Simulation summary

According to LDA, Sc6Rh5Ge(001) (No. 71) (13.7 Å film) has a near-Fermi-level density of states (DOS, window half-width ≈ 0.2 eV) of 0.567 states/eV per atom.
At the GGA-PBEsol level, Ba2Sr2Au2O (No. 139) shows a ΔEf of -1.08 eV atom⁻¹.
According to WC, NiAs-type AlP(11-20) (10.7 Å film) (remark: doubtful: it includes the strain energy of another functional's geometry) has a surface formation energy of 1.03 J/m2.
According to r²SCAN, FrNa2LiCu2P2 (No. 12) (remark: doubtful: the cell and its end members may not have kept one structure) has a mixing energy relative to FrNa2Cu3P2 and FrNa2Li3P2 in the R-3m structure of -19.11 meV per atom.
At the MS1 level, GeSc2Te4 (No. 82) shows a computed bandgap energy of 0.60 eV.
According to HSE, the Fe_Nb defect (5-fold site) in gamma-Nb4N3 (1 in 20) has a substitution energy of 1.81 eV.
According to GGA-PBEsol, the Sb_Si defect in akimotoite (MgSiO3) (No. 148) (1 in 8) has a substitution energy of 6.69 eV.
At the HSE level, NbWS3Se (No. 156) (remark: doubtful: it includes the strain energy of another functional's geometry) shows a ΔEf of -0.94 eV atom⁻¹.
At the AM05 level, Ca3Pd2Sn3(010) (No. 12) (11.5 Å film) (remark: doubtful: it includes the strain energy of another functional's geometry) shows a surface formation energy of 1.20 J/m2.
At the GGA-PBEsol level, NdBiSbO4I (No. 139) shows a volume per atom of 17.9 Å3/atom.
At the BEEF-vdW level, a neutral Sr interstitial in Sr2Pt4NiGe3 (P-4m2) (30-atom cell, from the pure elements) (remark: doubtful: it includes the strain energy of another functional's geometry) shows a ΔEf of 2.49 eV.
At the HSEsol level, CdZrF6 (No. 225) shows a computed minimum direct band gap of 8.481 eV.
At the r²SCAN level, NbCoSi (P4/nmm) shows a volume per atom of 13.4 Å3/atom.
At the HSE level, Cu3GeO4(110) (No. 31) (8.3 Å film) shows a highest spin moment of any atom of 0.574 μ_B.
According to r²SCAN, the (110) surface of TiNi4Al5 (P4/mmm) (4.0 Å film) has a work function Φ of 4.62 eV.
According to LDA, a free-standing 2D crystal of ordered GaTe0.5S0.5 has an electron affinity χ of 4.55 eV.
According to GGA-PBEsol, a neutral Nb-on-Si antisite in NbNi2Si2 (I4/mmm) (25-atom cell) has a near-Fermi-level density of states (DOS, window half-width ≈ 0.4 eV) of 0.529 states/eV per atom.
At the PET-OMAD-S (machine-learned potential) level, ordered Cs0.5Li0.5Cl (No. 129) shows a volume per atom of 27.4 Å3/atom.
According to EV93, Ca3NiGa3 (No. 2) has a near-Fermi-level density of states (DOS, window half-width ≈ 0.4 eV) of 0.647 states/eV per atom.
At the r²SCAN level, V4Fe4Ir5 (No. 87) shows a near-Fermi-level density of states (DOS, window half-width ≈ 0.4 eV) of 0.921 states/eV per atom.
According to r²SCAN, Sc3Zn4Si2(10-10) (No. 189) (5.6 Å film) has a computed bandgap energy of 0.00 eV.
At the r²SCAN level, the As_P defect (8-fold site) in Sc3P2 (No. 62) (6.25% As) shows a near-Fermi-level density of states (DOS, window half-width ≈ 0.4 eV) of 0.679 states/eV per atom.
At the r²SCAN level, the Vac_La^{0} defect in LaYP2 (No. 123) (32-atom cell, from the pure elements) shows a ΔEf of 7.64 eV.
At the r²SCAN level, the Si_P defect in CsNaCuP (No. 11) (1 in 8) shows a total spin moment ms of the cell of 1 μ_B and a highest spin moment of any atom of 0.166 μ_B.